[DFT-PBEsol] Rh2ZnIn5 (P42/m), (001) surface, 10.7 Å film: surface energy = 1.3 J/m²
[DFT-r2SCAN] hexagonal CuNi5(11-20) surface (No. 187), 7.4 Å film: surface energy = 2.3 J/m²
[DFT-PBEsol] orthorhombic HfSi2TaW2(110) surface (No. 42), 4.4 Å film: surface energy = 2.4 J/m²
[SOGGA] orthorhombic Ir5Ti6W(010) surface (No. 65), 6.4 Å film (remark: doubtful: it includes the strain energy of another functional's geometry): surface energy = 2.5 J/m²
[PET-OMAD-S (machine-learned potential)] IrPdGe2 (Pmn21), (100) surface, 10.9 Å film: surface energy = 1.6 J/m²
[SCAN+rVV10] monoclinic Al7Ti3(110) surface (No. 12), 3.7 Å film (remark: doubtful: it includes the strain energy of another functional's geometry): surface energy = 2.0 J/m²
[PET-MAD-S 1.6 (machine-learned potential)] trigonal Al3NbRu6Ti2(10-10) surface (No. 164), 7.4 Å film: surface energy = 3.1 J/m²
[DFT-PBEsol] orthorhombic AlNbO4(010) surface (No. 18), 4.9 Å film: surface energy = 1.1 J/m²
[DFT (LDA)] MgRuGa (I4mm), (110) surface, 11.2 Å film (remark: doubtful: it includes the strain energy of another functional's geometry): surface energy = 1.7 J/m²
[DFT-r2SCAN] tetragonal MnNb4Ta3(110) surface (No. 123), 6.8 Å film (remark: doubtful: the cells may be in different spin or electronic states, so their differences needn't come from the stated change): surface energy = 2.2 J/m²
[DFT-HSE06] monoclinic Al4CoCu2(010) surface (No. 8), 5.5 Å film (remark: doubtful: it includes the strain energy of another functional's geometry): surface energy = 1.3 J/m²
[DFT-HSE06] rhombohedral Mg2Se4TeZn3(11-20) surface (No. 160), 8.2 Å film: surface energy = 0.3 J/m²
[DFT-PBEsol] orthorhombic BaCoSi2(100) surface (No. 59), 5.8 Å film: surface energy = 1.2 J/m²
[PET-OMAD-S (machine-learned potential)] Pd5Zn2Si (Pbam), (100) surface, 5.4 Å film: surface energy = 1.6 J/m²
[AM05] tetragonal Ag4Sc(110) surface (No. 87), 9.2 Å film (remark: doubtful: it includes the strain energy of another functional's geometry): surface energy = 1.5 J/m²
[BEEF-vdW] Fr3Bi (Fm-3m), (110) surface, 13.3 Å film (remark: doubtful: it includes the strain energy of another functional's geometry): surface energy = 0.1 J/m²
[DFT-PBEsol] monoclinic IrMg2Zn2(100) surface (No. 15), 9.1 Å film: surface energy = 1.0 J/m²
[DFT-r2SCAN] CoPd2 (C2/m), (001) surface, 11.9 Å film: surface energy = 1.4 J/m²
[DFT-r2SCAN] Y5N (R-3m), (11-20) surface, 6.9 Å film: surface energy = 1.2 J/m²
[DFT-r2SCAN] monoclinic AgLa2Si2(010) surface (No. 12), 6.6 Å film (remark: doubtful: it includes the strain energy of another functional's geometry): surface energy = 1.3 J/m²
[DFT-PBEsol] hexagonal GaMgPt2(11-20) surface (No. 194), 10.6 Å film: surface energy = 1.4 J/m²
[HISS] orthorhombic B4RuU(010) surface (No. 65), 14.0 Å film (remark: doubtful: it includes the strain energy of another functional's geometry): surface energy = 3.1 J/m²
[DFT-PBEsol] orthorhombic MoN3Y(010) surface (No. 26), 11.8 Å film: surface energy = 1.0 J/m²
[DFT-r2SCAN] SrCaTi2O6 (I-42m), (100) surface, 5.4 Å film: surface energy = 1.0 J/m²